Compound & Space group & Theory & Aggregate shear-wave velocity VS [km s⁻¹] & θD^el [K] \\
\hline
BiSb7 & R3m & PET-OMAD-S (machine-learned potential) & 1.847 & 195.5 \\
Rh3Cu3Ni2 & Amm2 & SevenNet-l3i5 (machine-learned potential) & 2.347 & 338.0 \\
Ti3Pt4Si4 & Immm & PBEsol & 2.806 & 379.8 \\
Mn2Co3CuNi2 & Fmmm & PET-OMat-S (machine-learned potential) & 2.722 & 402.8 \\
LuSc2CuO6 & P-1 & MACE-MPA-0+D3(BJ) (machine-learned potential) & 3.278 & 487.4 \\
Ba5SrSO5 & Cm & SevenNet-0 (machine-learned potential) & 2.175 & 253.0 \\
Ba3Mg3CdAu4 & Cm & SevenNet-0 (machine-learned potential) & 1.275 & 140.3 \\
Na2Li4W3O12 & P-1 & PBEsol & 1.570 & 213.0 \\
Ni5Al & P-62m & PBEsol & 3.167 & 479.3 \\
In3AlP2Sb2 & Cmm2 & MACE-MPA-0 (machine-learned potential) & 2.162 & 233.7 \\
ordered Ba1.5Sr0.5Au3 & Amm2 & PET-OMAD-S (machine-learned potential) & 1.195 & 130.5 \\
La2Pt2Si3Ge & Amm2 & PET-MAD-S 1.6 (machine-learned potential) & 2.326 & 284.5 \\
NaLiMgZrSe4 & P2/m & MACE-MPA-0 (machine-learned potential) & 2.346 & 275.6 \\
strontium metavanadate & C2/m & PBEsol & 3.284 & 462.5 \\
Hg2Mg5CdTe8 & Pm & PET-OMat-S (machine-learned potential) & 1.544 & 157.4 \\
BeCdSnSiP4 & I-4 & PBEsol & 3.276 & 397.1 \\